First-principles data

| formula | space group | case | method | remark | heat of formation [eV atom⁻¹] |
|---|---|---|---|---|---|
| Sr2MnTeO6 | I4/m, no. 87 | - | r²SCAN | not the ground state; doubtful: it includes the strain energy of another functional's geometry | -2.32 |
| Ga2PAs | R3m, no. 160 | R3m-ordered, unlike-pair fraction 38% | PET-MAD-S 1.6 (machine-learned potential) | - | -0.47 |
| Sc2GaAlO6 | P-6m2, no. 187 | - | LDA | doubtful: it includes the strain energy of another functional's geometry | -3.33 |
| LuBiSc2O6 | R32, no. 155 | - | MACE-MPA-0 (machine-learned potential) | - | -3.01 |
| BaSrTi2O6 (BST 50/50) | P4/mmm, no. 123 | - | GGA-PBEsol | - | -3.25 |
| Ni3CoB4 | Pm | - | PET-OMat-S (machine-learned potential) | - | -0.27 |
| AlTaCSi | R3m, no. 160 | - | GGA-PBEsol | - | -0.24 |
| YScTaNbO8 | P2, no. 3 | - | GGA-PBEsol | - | -3.27 |
| LiCuV2O6 | C2/c, no. 15 | - | PBE+U | - | -2.15 |
| HfTiVN3 | P-3m1, no. 164 | P-3m1-ordered, unlike-pair fraction 33% | TPSS | doubtful: it includes the strain energy of another functional's geometry | -1.53 |
| AuInS3 | C2/c, no. 15 | - | LDA | doubtful: it includes the strain energy of another functional's geometry | -0.32 |
| YNi2P2 | I4/mmm | - | GGA-PBEsol | - | -1.13 |